Calculations on an individual Ti atom on the (100) surface of Mo with PBEsol yield a closest Mo separation at the energetically most favourable adsorption site of 2.57 Å, an elevation above the unadsorbed surface's outermost atom at the energetically lowest site of 1.43 Å, a q_Bader at the most stable adsorption site of 0.55 e and an abs(μ_spin) on the adatom (Hirshfeld, lowest site) of 0.00 μB.
Calculations on Pd grown pseudomorphically on Ag(100) with RPBE (remark: the same calculation in r2SCAN+rVV10 missed its lab check on wetting) yield a cohesive energy per atom of the first monolayer on the substrate, including film–substrate bonding, vs. free atoms (positive = bound) of 2.82 eV and a burial energy per atom of the first monolayer, below the substrate's top layer of -0.42 eV.
With LAK on r²SCAN geometries, we obtain for an O atom (bonded to 1 In, 1 Ga and 1 Zn; to 1 In, 2 Ga and 1 Zn without the defect; 2.42 Å from the defect) at an O vacancy (charge +2; the missing O was bonded to 2 In and 1 Zn; nearest metals Zn at 2.4 Å, Zn at 2.8 Å, In at 2.9 Å, Ga at 3.9 Å and Zn at 4.0 Å) in low-density amorphous structure of InGaZnO₄ at 4.75 grams per cubic centimetre (remark: such values missed their lab check; a learned potential made the glass; includes a lasting rearrangement of the glass; the sign means little, as η is near 1) a ¹⁷O quadrupolar coupling constant C_Q of 5.08 MHz.
With optB88-vdW//rev-vdW-DF2, we obtain for the reaction Mo(NH)Cl* → Mo(HCl)N* on Mo/N-terminated β-Mo2N(001) (remark: this method puts whole depositions too far uphill) a reaction energy with each species adsorbed separately of 2.39 eV.
Calculations on one Ni adatom on freestanding perfect 1H-MoS₂ monolayer with the in-plane lattice expanded by 4% biaxially with HSE06+rVV10 on r²SCAN+rVV10 geometries (remark: not checked against measurements) yield a ΔE‡ for passage through the sheet, relative to the landing site of 1.84 eV.
With transition-state theory on r²SCAN+rVV10, we obtain for the reaction O-H* + Hf(NMe2)4 → O-Hf(NMe2)3* + HNMe2 (Hf(NMe2)4 = tetrakis(dimethylamido)hafnium) at a full inhibitor layer of ethanethiol (bound by EtSH + OH* → C2H5S* + H2O; 3.3 per nm²) on a-HfO₂ (6.7 OH/nm²) (10 Pa gas pressure, 1.19 nm² cell) (remark: not checked against measurements; from a constrained structure, not a true saddle; one patch of a glass that a learned potential made; with estimated vibrations) a kB T² d ln k/dT for the reaction from the adsorbed state at 250 °C of 1.01 eV, a lg(A/s⁻¹) for the forward reaction of the adsorbed reactant, T = 250 °C of 15.5, a log10 k_fwd (k_fwd in s⁻¹, adsorbed reactant) at 250 °C of 5.8, a log10 of the backward rate constant (s⁻¹) at 250 °C of 5.8 and a log10 γ (γ = reaction probability per collision) at 250 °C of -12.5.
Calculations on Ti at the coincidence interface of Ir(111) with Ti-terminated TiN(111) (one solute atom per 1.02 nm², matched at 16:13 surface cells, rotated by 13.9°, TiN strained by 0.8% and 0.8%) with PBEsol (remark: the same calculation in r2SCAN missed its lab check; an idealized interface, with no sites tried inside the TiN; the conductor would break within itself first) yield a change in Griffith work of interfacial separation per solute atom (Rice-Wang, negative if embrittling), solute on the iridium fracture surface of -0.42 eV.
Calculations on a silicon dopant on a zirconium site in monoclinic ZrO₂ (charge 0, C1 symmetry, atom: the defect's Si, with 4 O as neighbours) with r2SCAN (remark: the structure may be metastable in r2SCAN) yield a largest eigenvalue of the on-site force-constant matrix (all other atoms held fixed) of 41.4 eV/Å², a second-largest eigenvalue of the single-atom Hessian (all other atoms frozen) of 39.5 eV/Å² and a minimum principal value of the onsite force-constant tensor Φii (all other atoms clamped) of 27.2 eV/Å².
Calculations on the gas-phase oxidative addition Ru(Me-amd)2(CO) + H2O → RuH(Me-amd)2(OH)(CO) (Me-amd: N,N'-dimethylacetamidinate) with transition-state theory with Eckart tunneling on PBE0-D3(BJ)//ωB97X-D3(BJ) (remark: the same calculation in ωB97M-V missed its lab check on rates; part of the path wasn't followed, so the barrier may be higher; may be far slower at low pressure) yield a common logarithm of the high-pressure limiting rate coefficient in cm³ molecule⁻¹ s⁻¹ at 100 °C of -26.7, a common logarithm of the high-pressure limiting rate coefficient in cm³ molecule⁻¹ s⁻¹ at 200 °C of -24.0, a common logarithm of the high-pressure limiting rate coefficient in cm³ molecule⁻¹ s⁻¹ at 300 °C of -22.2 and a common logarithm of the high-pressure limiting rate coefficient in cm³ molecule⁻¹ s⁻¹ at 400 °C of -20.8.
With r²SCAN+rVV10, we obtain for the reaction [C2H3O2]* + MoO2(acac)2 → acac* + [C2H3O2]MoO2(acac) (MoO2(acac)2 = bis(acetylacetonato)dioxomolybdenum) at a full inhibitor layer of acetic acid (bound by AcOH + NH2* → C2H3O2* + NH3; 4.3 per nm²) on a-Si₃N₄ with 4.3 NH₂/nm² and 4.3 NH/nm² (1.16 nm² periodic slab model) (remark: not checked against measurements; a higher saddle may lie on the way; from a constrained structure, not a true saddle; its edge-sharing tetrahedra may be unusually reactive; one patch of a glass that a learned potential made; the slab has a lower form) an ETS relative to the separated reactants of 2.00 eV and an activation barrier from the adsorbed state of 3.04 eV.
With ωB97X-D3(BJ), we obtain for gaseous PBr2⁺ (singlet, cation of: phosphorus dibromide) a P–Br interatomic distance (central atom to ligand) of 2.093 Å and an angle between two P–Br bonds of 106 degrees.
With r²SCAN+rVV10, we obtain for a phosphorus dopant on a molybdenum site in 3R-MoS₂ (space group R3m) a r_min(P–S), charge state q = 0 of 2.20 Å, an off-centre displacement of the P atom at charge 0 of 0.64 Å, a r_min(P–S), charge state q = -1 of 2.21 Å and an off-centre displacement of the P atom at charge -1 of 0.61 Å.
Calculations on the gas-phase dissociative electron attachment e⁻ + InH3(PMe3) → InH3⁻ + PMe3 with PBE0-D3(BJ)//ωB97X-D3(BJ) (remark: not checked against measurements) yield a reaction threshold energy from thermochemistry at 0 K of 0.36 eV.
With r²SCAN+rVV10, we obtain for InMe3 adsorbed on bare CoSi2(111), ending in a Si-Co-Si trilayer (coverage 0.91 × 10¹⁴ cm⁻², molecular state) (remark: at best metastable, as a reacted form is lower in r2SCAN+rVV10) a shortest bond length between an In atom of the adsorbate and an Co atom of the surface of 2.98 Å and a maximum change in In–C bond length upon adsorption of 0.045 Å.
Calculations on ZrO₂:(Y,Nb) in the polar Pca2₁ phase, on 6.25% and 6.25% of cation sites respectively ((001) film, 0% biaxial strain, Zr₂₈Y₂Nb₂O₆₄ SQS cell, homogeneous polarization switching via Pbcm with O crossing the cation planes) with r²SCAN+rVV10 yield an average anion displacement relative to the cations of 0.704 Å and an anion effective charge Z_eff averaged over its displacement of -2.02 e.
With r2SCAN, we obtain for N-doped amorphous In-Ga-O (one N_O, In:Ga = 2:1) (defect with q = 0, N coordination: 2 × Ga (1.91, 1.94 Å) + 1 × In (2.28 Å)) (remark: a learned potential made the glass) a Bader partial charge on that nitrogen of -1.13 e.
With PBEsol + transition-state theory with r²SCAN vibrations, we obtain for HfAl (space group Cmcm) (0.2 at.% excess Al) (remark: the same calculation in r2SCAN missed its lab check on diffusion in compounds; a lower path may exist) an Ea(Hf, ∥ c, 300 °C) for net transport, non-tracer of 3.91 eV, a log₁₀(Dc / cm² s⁻¹) for net Hf transport at 100 °C (non-tracer) of -55.3, a log₁₀(Dc / cm² s⁻¹) for net Hf transport at 300 °C (non-tracer) of -37.1 and a log₁₀(Dc / cm² s⁻¹) for net Hf transport at 400 °C (non-tracer) of -32.0.
Calculations on interstitial Cr in B-Ta2O5 (space group C2/c) with r2SCAN yield a Bader charge of the Cr atom in charge state +6 of 2.27 e, a Bader charge of the Cr atom in charge state +5 of 2.19 e, a Bader charge of the Cr atom in charge state +4 of 2.06 e, a Bader charge of the Cr atom in charge state +3 of 1.85 e, a Bader charge of the Cr atom in charge state +2 of 1.68 e and a Bader charge of the Cr atom in charge state +1 of 1.50 e.
With r2SCAN, we obtain for an unsupported (010) film with a thickness of 1.17 nm, made of NiSi (space group Pnma) (7 atomic layers thick, top surface covered by an ordered hydrogen overlayer at 3.5 atoms nm⁻², T = 300 K, current ∥ [001]) (remark: not checked against measurements) a ballistic conductance per unit width of 5.39 G₀/nm, a Sharvin conductance per unit area of 0.357 ×10¹⁵ S/m², an area-normalized ballistic conductance relative to bulk of 0.711, a conductivity ratio σ/σ_bulk assuming equal, constant relaxation times of 0.379 and a ballistic conductance ratio G/G_clean (same crystallographic direction) of 0.801.
With r²SCAN-D4/SMD//B3LYP-D4, we obtain for the aqueous cleavage of the Al-F bond of [AlF(H2O)4-F]⁺ by F⁻ (microsolvated by 3 extra waters, 1 mol/L etchant, metal binds the entering ligand first) (remark: this method missed its lab check; ωB97M-V's barriers on metals are below measured ones) a Δ‡G at 25 °C (greatest increase from the reactants or any preceding local minimum) of 58.1 kJ/mol and a log10 of the per-bond transition state theory rate in s⁻¹ at 25 °C in 1 M etchant of 2.6.
Calculations on gaseous V(O)Me3 (name: trimethyloxovanadium) with ωB97M-V//ωB97X-D3(BJ) yield a positive-ion energy change on relaxing from the neutral's geometry (ion undergoes rearrangement) of -3.09 eV and an energy of the optimised anion relative to the vertically formed anion of -0.51 eV.
Calculations on a rhodium interstitial defect in diamond cubic Si (charge 0, spin 1/2, about C2v symmetry, nucleus: Si with 4 Si at 2.35 to 2.36 Å, 4.53 Å from the atom with the most spin, mean of 4 alike) with r²SCAN on HSE06 geometries (remark: sensitive to the k-mesh; the isotropic part lacks core polarization) yield an isotropic HFCC of ²⁹Si of -15.3 MHz and an anisotropic part b of the silicon-29 hyperfine interaction (where A∥ = a + 2b) of -2.27 MHz.
With transition-state theory on r²SCAN+rVV10, we obtain for the reaction Ru(dmpd)2 → C14H21Ru* + H* (by C-H scission; Ru(dmpd)2 = bis(2,4-dimethylpentadienyl)ruthenium) on bare C54-TiSi2(001) (1.57 nm² cell, gas at 10 Pa) (remark: this method missed its lab check on sticking probabilities; a higher saddle may lie on the way; crowded by its periodic images; includes a rearrangement of the surface; other bonds change too; the adsorbed molecule has a nearly broken bond; the slab has a lower form) a kB T² d ln k/dT for the reaction from the adsorbed state at 250 °C of 1.14 eV, a lg(A/s⁻¹) for the forward reaction of the adsorbed reactant, T = 250 °C of 11.6 and a log10 k_fwd (k_fwd in s⁻¹, adsorbed reactant) at 250 °C of 0.6.
Calculations on the reaction Ga (adatom) + Al (top layer) → Ga (top layer) + Al (adatom) (an adatom's exchange into the top layer) on AlAs(110) surface without adsorbates (1.36 nm² simulation cell) with rev-vdW-DF2//r²SCAN+rVV10 (remark: not checked against measurements) yield an energy of the products relative to the reactants of 0.69 eV.
Calculations on the reaction Si-O + HBr → Si-Br + H-O of one molecule with one Si-O bond in amorphous SiO2 (at one 1.61 Å bond picked as typical, with the attacked Si bonded to 4 O, and the leaving O to 2 Si at an angle of 158° to the bond, in the product) with r²SCAN+rVV10 (remark: a learned potential made the glass) yield an internuclear distance r between the attacked silicon and the leaving oxygen of 3.34 Å, a r(Si_attacked–Br_molecule) of 2.22 Å, a distance between the Br of the molecule and the transferred H of 2.36 Å and a d(O_leaving–H_transferred) of 0.96 Å.
With ωB97M-V/C-PCM//B3LYP-D4, we obtain for the aqueous cleavage of the Sn-O bond of Sn(OH)3-OSn(OH)3 (a cluster model of SnO2) by HF (1 further explicit water, etchant at 1 mol/L, a path on which the metal first binds the new group) (remark: this method missed its lab check; includes the metal's uptake of water; the metal may hold too few waters; forms with a further bridge, which can be much lower, were left out) a G(reactant complex) − G(separated reactants) at 25 °C of -7.2 kJ/mol, a Gibbs free energy of the first transition state (Sn-F bond formation and H transfer) relative to the separated reactants at 25 °C of -4.9 kJ/mol, a ΔG(INT) relative to isolated reactants (bond unbroken, new metal-bound group other than H₂O, T = 25 °C) of -69.9 kJ/mol, a ΔG‡(TS2) with respect to the separated reactants for Sn–O bond scission at 25 °C of -5.2 kJ/mol and a G_rel of the product complex (25 °C, reference: infinitely separated reactants) of -0.8 kJ/mol.
Calculations on O_ad on free-standing ML GaTe with rev-vdW-DF2 (remark: the same atoms are lower as another defect; not checked against measurements) yield a binding energy of the free neutral atom to the sheet (positive if bound) of 3.90 eV.
Calculations on the gas-phase reaction Mo(MeCp)(CO)2(NO) + C6H5OH → Mo(OC6H5)(CO)2(NO) + MeCpH (second reactant: a molecular model of a phenolic hydroxyl; surface modeled: an oxidised carbon mask, or a resist; MeCpH: 1-methylcyclopentadiene) with ωB97M-V//ωB97X-D3(BJ) yield a κ_Eck at 100 °C for the highest-lying TS of 1, a κ_Eck at 200 °C for the highest-lying TS of 1, a κ_Eck at 300 °C for the highest-lying TS of 1 and a κ_Eck at 400 °C for the highest-lying TS of 1.
Calculations on gaseous Hf(SiMe3)(OMe)3⁺ (doublet, cation of: trimethoxo(trimethylsilyl)hafnium) with ωB97X-D3(BJ) yield a Hirshfeld atomic charge of Hf of 0.88 e, a Hirshfeld charge on the trimethylsilyl ligand of 0.49 e, a Hirshfeld charge on each methoxy ligand of -0.12 e, a Hirshfeld spin on Hf of 0.37, a Hirshfeld spin population on the trimethylsilyl ligand of 0.62 and a spin population per OMe ligand (Hirshfeld) of 0.
With RPBE//rev-vdW-DF2, we obtain for the reaction AlCpI* → AlI* + (Cp)* on Al-terminated γ-TiAl(110) an activation energy (Ea) relative to the adsorbed reactant state of 0.38 eV.
With ωB97X-D3(BJ), we obtain for gaseous GeMe3(Me-amd) (name: (N,N'-dimethylacetamidinato)trimethylgermane) a Hirshfeld atomic charge of Ge of 0.45 e, a lowest Hirshfeld charge on a single methyl ligand of -0.10 e, a most positive sum of stockholder (Hirshfeld) atomic charges over one methyl ligand of -0.09 e and a Hirshfeld charge on the N,N'-dimethylacetamidinato ligand of -0.15 e.
With HSE06, we obtain for a rhenium dopant on a magnesium site in MgO (space group Fm-3m) a r_min(Re–O), charge state q = +1 of 2.06 Å, an off-centre displacement of the Re atom at charge +1 of 0.00 Å, a r_min(Re–O), charge state q = 0 of 2.16 Å, an off-centre displacement of the Re atom at charge 0 of 0.00 Å, a r_min(Re–O), charge state q = -1 of 2.24 Å and an off-centre displacement of the Re atom at charge -1 of 0.00 Å.